DFT results

- AlGeSc(100) slab (P4/nmm), 15.4 Å thick layer: PBEsol work function 3.9 eV
- titanium arsenide (TiAs) (P2_13), (001) facet, 12.5 Å thick layer: PBEsol work function 4.2 eV
- NbSc2Zn(110) slab (P4/mmm), 4.3 Å thick layer: r²SCAN work function 3.7 eV
- TiBi2 (Fddd), (010) surface, 5.1 Å film: LDA work function 4.4 eV